Computed values

1. HNiO2 in Cmcm: LDA mass per unit volume 5.093 g/cm3, average nearest-neighbor distance 1.539 Å, a-axis length 2.780 Å, unit-cell parameter b 10.85 Å, cell parameter along the c axis 3.965 Å, average Ni-site bond length (6 nearest neighbors) 1.915 Å; vs observed: HNiO2 (β): density 4.62 g/cm³ (powder, X-ray diffraction)
2. ordered Ge0.5Si0.5O2 in P63: PBEsol m_e* 0.55 m₀